Compound; System; Method; Calculated gap of the thin slab with its surface states (before the step) [eV]; Highest occupied level of the slab (before the step, relative to vacuum) [eV]; Lowest unoccupied level of the slab (before the step, relative to vacuum) [eV]; Calculated gap of the thin slab with its surface states (with the products adsorbed) [eV]
monoclinic ZrO2 (-111) surface without adsorbates; etch step COF2(g) → COF (on 1 O and 1 Zr) + F (on 1 Zr) (COF2 breaking its C-F bond), 1.33 nm² slab model; HSE06-D3(BJ)//r²SCAN+rVV10; 5.25; -7.57; -2.32; 5.27